DFT results

Hf₃Cu₄Ge₂ (P6̄2m) by r²SCAN => permittivity at 633 nm (ε1) 9.5, permittivity at 633 nm (ε2) 21